compound	space group	case	theory	remark	DOS within ~0.4 eV of EF [states/eV per atom]
Rh2CuGe	Fm-3m	Ru substituting for Rh, 1 in 16	HISS	doubtful	0.264